Computed values

formula  system  method  remark  molecular adsorption energy, E(surface + molecule) − E(surface) − E(molecule) [eV]
SiOCH model surface of methylated a-SiO2 (2.8 Si-CH3/nm², 1.4 OH/nm²)  H2 adsorbed on a full inhibitor layer of (dimethylamino)dimethyl(octyl)silane (bound by SiMe2(nOct)(NMe2) + H* → SiC10H23* + C2H7N; 0.7 per nm²), 1.45 nm² cell  HSE06-D3(BJ)//r2SCAN+rVV10  r2SCAN+rVV10 missed its lab check on layers' densities and losses; one patch of a glass that a learned potential made; the slab may have a lower form  -0.10